Computed values

| Formula | Space group | Method | Result |
|---|---|---|---|
| barium calcium niobium oxide BaCaNb$_{4}$O$_{12}$ | P4/mmm | DFT (r2SCAN) | ⟨q$_{Bader}$⟩(Ba) 1.59 e; ⟨q$_{Bader}$⟩(Ca) 1.68 e; ⟨q$_{Bader}$⟩(Nb) 2.91 e; ⟨q$_{Bader}$⟩(O) -1.24 e |
| Er5CoSb2 | Pnma | r2SCAN+rVV10 | ⟨q$_{Bader}$⟩(Er) 1.25 e; ⟨q$_{Bader}$⟩(Co) -2.42 e; ⟨q$_{Bader}$⟩(Sb) -1.92 e |
| strontium indium ruthenium oxide Sr$_{10}$InRu$_{4}$O$_{20}$ | I4/m | DFT (r2SCAN) | ⟨q$_{Bader}$⟩(Sr) 1.60 e; ⟨q$_{Bader}$⟩(In) 1.97 e; ⟨q$_{Bader}$⟩(Ru) 1.90 e; ⟨q$_{Bader}$⟩(O) -1.28 e |
| Ba$_{2}$PdZn$_{2}$ intermetallic | C2/m | DFT (r2SCAN) | ⟨q$_{Bader}$⟩(Ba) 1.13 e; ⟨q$_{Bader}$⟩(Pd) -1.13 e; ⟨q$_{Bader}$⟩(Zn) -0.56 e |
| CaSc$_{5}$Ag$_{6}$ intermetallic | Immm | DFT (r2SCAN) | ⟨q$_{Bader}$⟩(Ca) 1.32 e; ⟨q$_{Bader}$⟩(Sc) 1.53 e; ⟨q$_{Bader}$⟩(Ag) -1.50 e |
| cesium gallium tin fluoride CsGaSn$_{2}$F$_{8}$ | P$\bar{1}$ | DFT (r2SCAN) | ⟨q$_{Bader}$⟩(Cs) 0.93 e; ⟨q$_{Bader}$⟩(Ga) 2.21 e; ⟨q$_{Bader}$⟩(Sn) 1.58 e; ⟨q$_{Bader}$⟩(F) -0.79 e |
| TaTe$_{2}$Cl$_{6}$ | P$\bar{1}$ | r2SCAN+rVV10 | ⟨q$_{Bader}$⟩(Ta) 2.61 e; ⟨q$_{Bader}$⟩(Te) 0.40 e; ⟨q$_{Bader}$⟩(Cl) -0.57 e |
| sodium thallium plutonium bromide NaTlPuBr$_{6}$ | P$\bar{3}$1c | r2SCAN+U | ⟨q$_{Bader}$⟩(Na) 0.88 e; ⟨q$_{Bader}$⟩(Tl) 0.75 e; ⟨q$_{Bader}$⟩(Pu) 2.12 e; ⟨q$_{Bader}$⟩(Br) -0.62 e |
| manganese platinum germanide MnPtGe | Pnma | DFT (r2SCAN) | ⟨q$_{Bader}$⟩(Mn) 0.98 e; ⟨q$_{Bader}$⟩(Pt) -1.33 e; ⟨q$_{Bader}$⟩(Ge) 0.34 e |
| BaLaAgSe2S | Cmcm | r2SCAN+rVV10 | ⟨q$_{Bader}$⟩(Ag) 0.17 e; ⟨q$_{Bader}$⟩(Ba) 1.48 e; ⟨q$_{Bader}$⟩(La) 1.84 e; ⟨q$_{Bader}$⟩(Se) -1.16 e; ⟨q$_{Bader}$⟩(S) -1.17 e |
| CoIr$_{4}$Ga$_{3}$ intermetallic | I4/mmm | DFT (r2SCAN) | ⟨q$_{Bader}$⟩(Co) 0.56 e; ⟨q$_{Bader}$⟩(Ir) -0.81 e; ⟨q$_{Bader}$⟩(Ga) 0.90 e |
| C$_{12}$H$_{36}$Br$_{8}$N$_{6}$O$_{2}$Pd$_{3}$ | P$\bar{1}$ | r2SCAN+rVV10 | ⟨q$_{Bader}$⟩(N) -1.09 e; ⟨q$_{Bader}$⟩(H) 0.27 e; ⟨q$_{Bader}$⟩(Pd) 0.54 e; ⟨q$_{Bader}$⟩(C) 0.16 e; ⟨q$_{Bader}$⟩(O) -1.22 e; ⟨q$_{Bader}$⟩(Br) -0.51 e |